Simulation summary

| Crystal | Case | Method | Remark | Shortest bond from adsorbate C to surface Ru [Å] | Largest change in C-O bond length on adsorption [Å] |
|---|---|---|---|---|---|
| CO adsorbed on bare RuO2(110) | coverage 0.85 per nm², intact | r²SCAN+rVV10 | the slab's magnetism is unchecked; the slab's magnetism is probably much exaggerated | 1.88 | 0.015 |